HSE06 ΔSCF on r²SCAN+rVV10 geometries run on hydroxylated monoclinic HfO2(-111) surface (2.3 terminal OH/nm², 2.3 bridging OH/nm²), C atom (in C9H17HfN2; bonded to 3 H and N; one of 4 alike) of the adsorbed product of the step O-H* + HfCp(NMe2)3 → O-Hf(C5H5)(NMe2)2* + HNMe2, areal coverage of 0.76 per square nanometer (remark: not checked against measurements; the product may have lower forms) finished: binding-energy shift of the C 1s photoelectron line from that of C with 3 H and one N as bonded neighbours in the gaseous HfCp(NMe2)3 precursor = -0.50 eV
PBEsol ΔSCF on r²SCAN+rVV10 geometries run on (101) face of alpha-cristobalite SiO2 carrying 4.9 hydroxyls per square nanometre as single silanols, C atom (in C2H8GaHfO3; bonded to 3 H and Ga; one of 2 alike) of the adsorbed product of the step Hf-O-H* + GaMe3 → Hf-O-GaMe2* + CH4 (earlier: HfCl4 binds at O-H and loses Cl as HCl, then H2O replaces the grafted group's Cl with OH, releasing HCl (three times)), areal coverage of 0.61 per square nanometer (remark: not checked against measurements; the product may have lower forms) finished: ΔE_B(C 1s) relative to gas-phase TMGa (C bound to 3 H and Ga) = -0.37 eV